According to rev-vdW-DF2, ordered In0.75Ga0.25Te0.625Se0.125S0.25 (No. 8) has a mixing enthalpy with respect to R3m In3GaSe3S and R3m In3GaTe3S of 12.66 meV per atom.